When orthorhombic Rb2SiAs2 in Ibam is calculated with HSE, the theoretical minimum direct energy gap is 2.06 eV.

We ran r²SCAN on Ti2SnO6 in P42/mnm (no spin) and found that its theoretical minimum direct energy gap is 2.05 eV.